r2SCAN+rVV10 predicts that Tl₄TeIF (P2₁/m) has a minimum Tl–F interatomic distance of 2.46 Å, a minimum Tl–Te interatomic distance of 3.18 Å and a minimum Tl–I interatomic distance of 3.50 Å. r²SCAN gives the Hf-Ti-Zn compound Hf₄TiZn₃ (P4/mmm) a minimum Hf–Zn interatomic distance of 2.85 Å and a minimum Hf–Ti interatomic distance of 2.94 Å. r²SCAN gives CsCu₂H₃ (cesium copper hydride) (Cmcm) a minimum Cu–H interatomic distance of 1.67 Å and a minimum Cs–H interatomic distance of 3.31 Å. r²SCAN gives the Mg-Ni-Pt-In compound Mg₃Ni₂PtIn₃ (P6̄2m) a minimum Mg–Pt interatomic distance of 2.63 Å, a minimum Mg–Ni interatomic distance of 2.73 Å and a minimum Ni–In interatomic distance of 2.82 Å. r2SCAN+rVV10 predicts that Na3La2YSe6 (C2/m) has a minimum Y–Se interatomic distance of 2.88 Å, a minimum La–Se interatomic distance of 2.98 Å and a minimum Na–Se interatomic distance of 2.99 Å. r2SCAN+rVV10 gives NiPtSe₄ (nickel platinum selenide) (P2/m) a minimum Ni–Se interatomic distance of 2.40 Å and a minimum Pt–Se interatomic distance of 2.49 Å. r²SCAN gives the Mn-Fe compound Mn₇Fe₃ (P2₁) a minimum Mn–Fe interatomic distance of 2.36 Å, a distance between nearest iron atoms of 2.38 Å and a distance between nearest manganese atoms of 2.63 Å. r²SCAN predicts that the Fe-Pt-Ag compound Fe₄Pt₅Ag (P4/mmm) has a minimum Fe–Pt interatomic distance of 2.63 Å and a distance between nearest silver atoms of 2.75 Å. r2SCAN+U predicts that NiMn2O4 (Imma) has a minimum Mn–O interatomic distance of 1.90 Å and a minimum Ni–O interatomic distance of 2.03 Å. r²SCAN gives the Y-Rh-Ga compound Y₄Rh₇Ga₆ (Im3̄m) a minimum Rh–Ga interatomic distance of 2.58 Å and a minimum Y–Rh interatomic distance of 2.96 Å. r2SCAN+rVV10 predicts that Ra2CdSb2 (Ibam) has a minimum Cd–Sb interatomic distance of 2.93 Å and a minimum Ra–Cd interatomic distance of 3.55 Å. r²SCAN gives MgCdO2 (Pmmn) a minimum Mg–O interatomic distance of 2.09 Å and a minimum Cd–O interatomic distance of 2.25 Å. r²SCAN gives the Y-Ni-Ga compound Y₃Ni₇Ga₂ (R3̄m) a minimum Ni–Ga interatomic distance of 2.42 Å, a distance between nearest nickel atoms of 2.47 Å, a minimum Y–Ni interatomic distance of 2.91 Å and a minimum Y–Ga interatomic distance of 2.95 Å. r²SCAN gives RbTl₂RuF₈ (rubidium thallium ruthenium fluoride) (P2/m) a minimum Ru–F interatomic distance of 1.86 Å, a minimum Tl–F interatomic distance of 2.43 Å and a minimum Rb–F interatomic distance of 2.84 Å. r2SCAN+rVV10 gives C₁₅H₁₇NO₄ (P1̄) a minimum H–O interatomic distance of 0.99 Å, a minimum H–N interatomic distance of 1.03 Å, a minimum C–H interatomic distance of 1.08 Å, a minimum C–O interatomic distance of 1.26 Å and a distance between nearest carbon atoms of 1.39 Å. r²SCAN gives MgPd₄PtSb (magnesium palladium platinum antimonide) (P4/mmm) a minimum Pd–Sb interatomic distance of 2.65 Å, a minimum Mg–Pd interatomic distance of 2.79 Å and a minimum Pd–Pt interatomic distance of 2.79 Å. r2SCAN+U gives double perovskite IrCuSr₂O₆ a minimum Ir–O interatomic distance of 1.93 Å, a minimum Cu–O interatomic distance of 1.96 Å and a minimum Sr–O interatomic distance of 2.60 Å. r²SCAN gives the Ti-Cr-Ni compound Ti₂CrNi₉ (P4/mmm) a minimum Cr–Ni interatomic distance of 2.51 Å, a distance between nearest nickel atoms of 2.51 Å and a minimum Ti–Ni interatomic distance of 2.51 Å. r2SCAN+rVV10 gives NaN₂O₈ (P1̄) a distance between nearest oxygen atoms of 1.17 Å, a minimum N–O interatomic distance of 1.24 Å and a minimum Na–O interatomic distance of 2.36 Å. r²SCAN predicts that SrBF₅ (C2/c) has a minimum B–F interatomic distance of 1.40 Å and a minimum Sr–F interatomic distance of 2.30 Å. r²SCAN predicts that the Y-Zr-In compound YZrIn₂ (Pmmm) has a distance between nearest indium atoms of 3.11 Å, a minimum Zr–In interatomic distance of 3.15 Å and a distance between nearest yttrium atoms of 3.27 Å. r2SCAN+rVV10 gives CsKGeBr4 (I4mm) a minimum Ge–Br interatomic distance of 2.65 Å, a minimum K–Br interatomic distance of 3.28 Å and a minimum Cs–Br interatomic distance of 3.46 Å. r²SCAN gives ordered YPt₂Sn₀.₅Ge₁.₅ (P4̄m2) a minimum Pt–Ge interatomic distance of 2.40 Å, a minimum Pt–Sn interatomic distance of 2.66 Å and a minimum Y–Ge interatomic distance of 3.14 Å. r2SCAN+U predicts that KSr₂Cr₂F₁₁ (potassium strontium chromium fluoride) (I4/mmm) has a minimum Cr–F interatomic distance of 1.88 Å, a minimum Sr–F interatomic distance of 2.64 Å and a minimum K–F interatomic distance of 2.94 Å. r²SCAN gives Ac₃InGa₅O₁₄ (actinium indium gallium oxide) (P321) a minimum Ga–O interatomic distance of 1.81 Å, a minimum In–O interatomic distance of 2.15 Å and a minimum Ac–O interatomic distance of 2.50 Å. r2SCAN+U predicts that CaCoAsO₄F (C2/c) has a minimum As–O interatomic distance of 1.70 Å, a minimum Co–F interatomic distance of 1.97 Å and a minimum Ca–F interatomic distance of 2.21 Å. r²SCAN predicts that double perovskite NbAlCa₂O₆ has a minimum Al–O interatomic distance of 1.91 Å, a minimum Nb–O interatomic distance of 1.98 Å and a minimum Ca–O interatomic distance of 2.35 Å. r2SCAN+U predicts that CuPdO₃ (copper palladium oxide) (Cmmm) has a minimum Cu–O interatomic distance of 1.87 Å and a minimum Pd–O interatomic distance of 1.98 Å. r2SCAN+U gives Mg14ZnCrO16 (Pmmm) a minimum Zn–O interatomic distance of 2.03 Å, a minimum Mg–O interatomic distance of 2.04 Å and a minimum Cr–O interatomic distance of 2.09 Å. r²SCAN predicts that the Mg-Ti-Pd compound MgTiPd₆ (P4/mmm) has a distance between nearest palladium atoms of 2.73 Å, a minimum Ti–Pd interatomic distance of 2.73 Å and a minimum Mg–Pd interatomic distance of 2.77 Å. r²SCAN predicts that PuAlB₄ (plutonium aluminum boride) (Pbam) has a distance between nearest boron atoms of 1.73 Å, a minimum Al–B interatomic distance of 2.30 Å and a minimum Pu–B interatomic distance of 2.64 Å. r²SCAN predicts that RbCuPdF5 (Pnma) has a minimum Cu–F interatomic distance of 1.92 Å, a minimum Pd–F interatomic distance of 1.96 Å and a minimum Rb–F interatomic distance of 2.83 Å.